At the AM05 level, Tl2HgBr4 (C2/m, No. 12) (remark: doubtful: it relaxed to a cell whose proportions differ from the given one's by over 8%) shows a hole mass (harmonic mean over directions) of 0.987 m_e, a shear modulus (Hill average) of 5.81 GPa, a Young's modulus (Hill average) of 14.90 GPa, a Poisson's ratio (Hill average) of 0.281 and a longitudinal speed of sound in a polycrystal of 1.706 km/s.
According to rev-vdW-DF2, Ti2Pt2GaSb (I-42d, No. 122) has a hole mass (harmonic mean over directions) of 0.851 m_e.
At the r2SCAN+D3(BJ)-ATM level, La5Lu3Si8O28 (P1, No. 1) shows a hole mass (harmonic mean over directions) of 4.996 m_e.
According to DFT-r2SCAN, AgInS2O8 (C2/m, No. 12) (remark: doubtful) has a hole mass (harmonic mean over directions) of 4.756 m_e.
At the GLLB-SC level, BaCaCdPBi (Cmc21, No. 36) shows a hole mass (harmonic mean over directions) of 0.158 m_e.
At the DFT (LDA) level, a freestanding sheet of ScSbS3 (P21/m, No. 11) (1 layer) shows a hole mass (harmonic mean over directions) of 0.815 m_e.
According to HISS+SOC, Ti3Fe5RuSi3 (Imm2, No. 44) has a hole mass (harmonic mean over directions) of 0.421 m_e and an energy of mixing from TiFe2Si and TiRu2Si in the Fm-3m structure of 21.08 meV/atom.
At the DFT-PBEsol level, Sr6Se2TeS3 (Cm, No. 8) (remark: doubtful: it relaxed to a cell whose proportions differ from the given one's by over 8%) shows a hole mass (harmonic mean over directions) of 0.473 m_e and an energy of mixing from Sr3SeTe2 and Sr3SeS2 in the P-3m1 structure of 21.10 meV/atom.